DFT results

- PbV(OH)2F3 [P-1]: r2SCAN+U+rVV10 sizes of spin moments (with spin-orbit coupling, V) 1.51 μB
- KNiNpSe3 [P21/m]: r2SCAN+rVV10 sizes of spin moments (with spin-orbit coupling, Ni) 1.10 μB, sizes of spin moments (with spin-orbit coupling, Np) 3.23 μB, sizes of spin moments (with spin-orbit coupling, Se) 0.11 μB
- Fe-Pd-Pt-Cu compound FePdPtCu [I-4m2]: DFT (r2SCAN) sizes of spin moments (with spin-orbit coupling, Fe) 3.44 μB, sizes of spin moments (with spin-orbit coupling, Pd) 0.30 μB, sizes of spin moments (with spin-orbit coupling, Pt) 0.36 μB, net spin moment (with spin-orbit coupling) 4.01 μB per formula unit
- K3AcPu2S6 [C2/m]: r2SCAN+rVV10 sizes of spin moments (with spin-orbit coupling, Pu) 4.58 μB, net spin moment (with spin-orbit coupling) 9.71 μB per formula unit
- rubidium strontium plutonium bromide (Rb2SrPuBr6) [P2_1/c]: r2SCAN+U sizes of spin moments (with spin-orbit coupling, Pu) 5.44 μB, net spin moment (with spin-orbit coupling) 5.87 μB per formula unit
- thallium iron chloride (TlFe2Cl8) [C2/m]: r2SCAN+U+rVV10 sizes of spin moments (with spin-orbit coupling, Tl) 0.21 μB, sizes of spin moments (with spin-orbit coupling, Fe) 3.82 μB
- Eu2W3O12 [C2/c]: DFT (r2SCAN) sizes of spin moments (with spin-orbit coupling, Eu) 5.92 μB, net spin moment (with spin-orbit coupling) 11.95 μB per formula unit
- CaFeIrC2 [Cm]: DFT (r2SCAN) sizes of spin moments (with spin-orbit coupling, Fe) 1.08 μB